With r2SCAN+rVV10, we obtain for the reaction Ta(NtBu)(NMe2)3 → Ta(NtBu)(NMe2)2* + NMe2* (Ta(NtBu)(NMe2)3 = (tert-butylimido)tris(dimethylamido)tantalum) at a full inhibitor layer of aniline (bound by aniline → C6H6N* + ½ H2; 1.9 per nm²), less one molecule per cell, on bare (0001) face of ruthenium (lateral cell area: 1.57 nm²) (remark: not checked against measurements) a transition-state energy (relative to the separated reactants) of -1.86 eV, an activation barrier (from the adsorbed state) of 1.22 eV, a shift of the transition-state energy by the inhibitor (inhibited less uninhibited surface, each at its best site) of 1.78 eV and a reaction energy (from the separated reactants to the adsorbed products) of -2.25 eV.

Calculations on the reaction O-H* + Ru(EtCp)2 → O-Ru(EtCp)* + EtCpH (Ru(EtCp)2 = bis(ethylcyclopentadienyl)ruthenium) at a full inhibitor layer of trimethoxy(propyl)silane (bound by Si(nPr)(OMe)3 + H* → SiC5H13O2* + CH4O; 2.8 per nm²) on OH-terminated amorphous SiO2 (4.1 OH nm⁻²) (lateral cell area: 1.45 nm²) with r2SCAN+rVV10 (remark: not checked against measurements; from a constrained structure, not a true saddle; one patch of a glass that a learned potential made; the slab has a lower form) yield a transition-state energy (relative to the separated reactants) of 6.15 eV and an activation barrier (from the adsorbed state) of 6.81 eV.

With rev-vdW-DF2//r2SCAN+rVV10, we obtain for the reaction [C6H5S]* + Ru(tmm)(CO)3 → [C6H5S]Ru(tmm)(CO)2* + CO (Ru(tmm)(CO)3 = tricarbonyl(trimethylenemethane)ruthenium) at a full inhibitor layer of benzenethiol (bound by PhSH + NH2* → C6H5S* + NH3; 3.4 per nm²) on a-Si3N4 with 4.3 NH2/nm² and 4.3 NH/nm² (lateral cell area: 1.16 nm²) (remark: not checked against measurements; a higher saddle may lie on the way; an unconfirmed saddle; its edge-sharing tetrahedra may be unusually reactive; one patch of a glass that a learned potential made; the slab has a lower form) a transition-state energy (relative to the separated reactants) of 2.76 eV and an activation barrier (from the adsorbed state) of 3.18 eV.

Calculations on the reaction [C6H5N]H* + HfCp2Me2 → [C6H5N]Hf(C5H5)2Me* + CH4 (HfCp2Me2 = bis(cyclopentadienyl)dimethylhafnium) at a full inhibitor layer of aniline (bound by aniline → C6H6N* + ½ H2; 2.0 per nm²) on bare (110) face of tungsten (lateral cell area: 1.48 nm²) with optB88-vdW//r2SCAN+rVV10 (remark: not checked against measurements) yield a transition-state energy (relative to the separated reactants) of -0.07 eV, an activation barrier (from the adsorbed state) of 0.96 eV, a reaction energy (from the separated reactants to the adsorbed products) of -2.14 eV and a reaction energy (from the separated reactants to the separated products) of -1.84 eV.

Calculations on the reaction O-H* + Mo(PhEt)2 → O-Mo(PhEt)(PhEt·H)* (Mo(PhEt)2 = bis(ethylbenzene)molybdenum) at a full inhibitor layer of butylphosphonic acid (bound by BuPO3H2 + OH* → PC4H10O3* + H2O; 5.4 per nm²) on OH-terminated amorphous Al2O3 (7.2 OH nm⁻²) (lateral cell area: 1.11 nm²) with r2SCAN+rVV10 (remark: not checked against measurements; a surface atom is drawn up, over an unknown barrier; from a constrained structure, not a true saddle; one patch of a glass that a learned potential made; the reference layer relaxed to a lower form; the slab has a lower form) yield a transition-state energy (relative to the separated reactants) of 15.37 eV and a shift of the transition-state energy by the inhibitor (inhibited less uninhibited surface, each at its best site) of 15.10 eV.

With r2SCAN+rVV10, we obtain for the reaction AlMe3 → C3H8Al* + H* (by C-H scission; AlMe3 = trimethylaluminium) at a full inhibitor layer of butanethiol (bound by BuSH → C4H9S* + ½ H2; 6.1 per nm²) on bare (111) face of copper (lateral cell area: 1.48 nm²) (remark: not checked against measurements; a structure isn't fully relaxed; from a constrained structure, not a true saddle; includes a rearrangement of the surface; the inhibitors move aside, over an unknown barrier) a transition-state energy (relative to the separated reactants) of 2.98 eV, an activation barrier (from the adsorbed state) of 3.28 eV and a shift of the transition-state energy by the inhibitor (inhibited less uninhibited surface, each at its best site) of 3.07 eV.